At the r2SCAN+D3(BJ) level, orthorhombic BrH₃Pb [Cmc2₁, orthorhombic] shows a harmonic average of the effective mass of holes over crystal directions of 1.141 mₑ.
According to LDA, triclinic C₈H₁₂S₄ [P1̄, triclinic] (at 4.5 GPa) has a harmonic average of the effective mass of holes over crystal directions of 1.981 mₑ.
According to TM, tetragonal Br₄Cl₂Na₂Se [I4/m, tetragonal] (remark: doubtful) has a harmonic average of the effective mass of holes over crystal directions of 1.099 mₑ.
At the r2SCAN+rVV10 level, monoclinic CaCl₄Pb [C2/m, monoclinic] (remark: doubtful) shows a harmonic average of the effective mass of holes over crystal directions of 0.948 mₑ.
According to PBEsol+D3(BJ), triclinic C₂ClNO [P1̄, triclinic] (at 1.5 GPa) (remark: doubtful) has a harmonic average of the effective mass of holes over crystal directions of 3.332 mₑ.
At the r2SCAN level, monoclinic ordered In₀.₁Ga₀.₁Al₀.₈As₀.₄P₀.₆ [Pm, monoclinic] (-1.5% biaxial strain in the (001) plane) shows a harmonic average of the effective mass of holes over crystal directions of 0.341 mₑ, an E_strained − E_unstrained of 5.939 meV atom⁻¹ and an average in-plane stress (tensile positive) of -2.930 GPa.
At the r2SCAN level, BaTiSe3 [P3m1] (on the lattice of BaTiS3) shows a harmonic average of the effective mass of holes over crystal directions of 0.916 mₑ.
At the r2SCAN level, orthorhombic Al₃AsN₂ [Cmc2₁, orthorhombic] (remark: doubtful) shows a harmonic average of the effective mass of holes over crystal directions of 0.995 mₑ.
According to r2SCAN+D4, triclinic C₆H₅BrN₂ [P1̄, triclinic] (at 4 GPa) (remark: doubtful) has a harmonic average of the effective mass of holes over crystal directions of 5.512 mₑ.
At the HSE06 level, monoclinic ordered Sn₁.₅Si₁.₅N₄ [Pm, monoclinic] (remark: doubtful) shows a harmonic average of the effective mass of holes over crystal directions of 2.147 mₑ.
According to SCAN, triclinic ordered Mg₀.₂₅Cd₀.₅Zn₀.₂₅Se [P1, triclinic] has a harmonic average of the effective mass of holes over crystal directions of 0.362 mₑ.
At the r2SCAN level, rhombohedral Li₂NaRh₃Se₆ [R3̄, rhombohedral] shows a harmonic average of the effective mass of holes over crystal directions of 1.442 mₑ.